Q: What does PBEsol+DMFT give for lithium niobite (LiNbO₂) (-1.5% uniaxial strain along [1-100])?
A: The long-time d-shell moment in the paramagnet (maximum over sites) is 0.036 μB and the highest instantaneous on-site magnetic moment of the d electrons is 1.510 μB.

Task: estimate the PBEsol+DMFT result for Lu3RhO [R-3c].
Answer: long-time d-shell moment in the paramagnet (maximum over sites) 0.030 μB, highest instantaneous on-site magnetic moment of the d electrons 1.219 μB and mass enhancement m*/m 1.013

Task: estimate the PBEsol+DMFT result for Ti3Pd13 [P-6m2].
Answer: long-time d-shell moment in the paramagnet (maximum over sites) 0.128 μB, highest instantaneous on-site magnetic moment of the d electrons 1.593 μB and mass enhancement m*/m 1.121

Task: estimate the PBEsol+DMFT result for C₆H₁₄Cl₄CoN₂ [P2₁/c].
Answer: long-time d-shell moment in the paramagnet (maximum over sites) 2.867 μB and highest instantaneous on-site magnetic moment of the d electrons 2.891 μB

Task: estimate the PBEsol+DMFT result for CaMnAs [P4/nmm] (at 4.5 GPa).
Answer: long-time d-shell moment in the paramagnet (maximum over sites) 2.587 μB and highest instantaneous on-site magnetic moment of the d electrons 2.978 μB

Task: estimate the PBEsol+DMFT result for Mn₅Fe [Cmmm].
Answer: long-time d-shell moment in the paramagnet (maximum over sites) 3.598 μB and highest instantaneous on-site magnetic moment of the d electrons 3.743 μB

Q: What does PBEsol+DMFT give for Cr₄ZrSe₈ [P3̄m1] (+2.25% biaxial strain in the (0001) plane, other dimensions held)?
A: The long-time d-shell moment in the paramagnet (maximum over sites) is 3.127 μB and the highest instantaneous on-site magnetic moment of the d electrons is 3.397 μB.

Q: What does PBEsol+DMFT give for Ti2Ru2CoCuAl2 [P-4m2]?
A: The long-time d-shell moment in the paramagnet (maximum over sites) is 0.224 μB, the highest instantaneous on-site magnetic moment of the d electrons is 1.559 μB and the mass enhancement m*/m is 1.230.

Q: What does PBEsol+DMFT give for V₅W₂Cr [I4/mmm]?
A: The long-time d-shell moment in the paramagnet (maximum over sites) is 0.351 μB, the highest instantaneous on-site magnetic moment of the d electrons is 2.032 μB and the mass enhancement m*/m is 1.244.

Task: estimate the PBEsol+DMFT result for Co₂Cu₅Al [R3̄m] (-1.5% uniaxial strain along [0001]).
Answer: long-time d-shell moment in the paramagnet (maximum over sites) 0.929 μB, highest instantaneous on-site magnetic moment of the d electrons 1.629 μB and mass enhancement m*/m 2.498

Q: What does PBEsol+DMFT give for 2H delafossite copper(I) chromite (+0.75% biaxial strain in the (0001) plane)?
A: The long-time d-shell moment in the paramagnet (maximum over sites) is 2.923 μB and the highest instantaneous on-site magnetic moment of the d electrons is 3.065 μB.

Q: What does PBEsol+DMFT give for cubic perovskite potassium manganese trichloride (-2% biaxial strain in the (111) plane)?
A: The long-time d-shell moment in the paramagnet (maximum over sites) is 4.845 μB and the highest instantaneous on-site magnetic moment of the d electrons is 4.861 μB.

Q: What does PBEsol+DMFT give for Fe₄CoSn₂ [R3̄m]?
A: The long-time d-shell moment in the paramagnet (maximum over sites) is 2.257 μB and the highest instantaneous on-site magnetic moment of the d electrons is 2.557 μB.

Q: What does PBEsol+DMFT give for Nb2PdTe4 [C2/m]?
A: The long-time d-shell moment in the paramagnet (maximum over sites) is 0.154 μB, the highest instantaneous on-site magnetic moment of the d electrons is 1.746 μB and the mass enhancement m*/m is 1.102.

Task: estimate the PBEsol+DMFT result for Mn₄NiCu₅ [P3m1] (remark: not the ground state).
Answer: long-time d-shell moment in the paramagnet (maximum over sites) 2.708 μB and highest instantaneous on-site magnetic moment of the d electrons 3.109 μB

Q: What does PBEsol+DMFT give for Ba₂CoPtN [P4/mmm] (remark: not the ground state)?
A: The long-time d-shell moment in the paramagnet (maximum over sites) is 1.663 μB and the highest instantaneous on-site magnetic moment of the d electrons is 1.998 μB.

Q: What does PBEsol+DMFT give for RuSbP [Pmn2₁]?
A: The long-time d-shell moment in the paramagnet (maximum over sites) is 0.016 μB and the highest instantaneous on-site magnetic moment of the d electrons is 1.414 μB.

Task: estimate the PBEsol+DMFT result for FeBiO₄ [I4₁/a].
Answer: long-time d-shell moment in the paramagnet (maximum over sites) 3.074 μB and highest instantaneous on-site magnetic moment of the d electrons 3.354 μB

Task: estimate the PBEsol+DMFT result for CrTeBr [C2/m].
Answer: long-time d-shell moment in the paramagnet (maximum over sites) 3.531 μB and highest instantaneous on-site magnetic moment of the d electrons 3.717 μB

Task: estimate the PBEsol+DMFT result for ZrMo₂Se₈ [P3̄m1].
Answer: long-time d-shell moment in the paramagnet (maximum over sites) 0.065 μB and highest instantaneous on-site magnetic moment of the d electrons 1.756 μB

Q: What does PBEsol+DMFT give for Cs2KRuC6N6 [Fm-3m]?
A: The long-time d-shell moment in the paramagnet (maximum over sites) is 0.768 μB and the highest instantaneous on-site magnetic moment of the d electrons is 1.523 μB.

Task: estimate the PBEsol+DMFT result for NiVO4 [P2/c] (at 4.5 GPa).
Answer: long-time d-shell moment in the paramagnet (maximum over sites) 0.812 μB, highest instantaneous on-site magnetic moment of the d electrons 1.399 μB and mass enhancement m*/m 2.798

Task: estimate the PBEsol+DMFT result for CoPt₂Cu₅ [I4/mmm] (on the lattice of CoPt2Ni5).
Answer: long-time d-shell moment in the paramagnet (maximum over sites) 1.591 μB, highest instantaneous on-site magnetic moment of the d electrons 1.814 μB and mass enhancement m*/m 3.613

Task: estimate the PBEsol+DMFT result for Mo₂FeGaN [P4/mmm].
Answer: long-time d-shell moment in the paramagnet (maximum over sites) 1.434 μB and highest instantaneous on-site magnetic moment of the d electrons 2.077 μB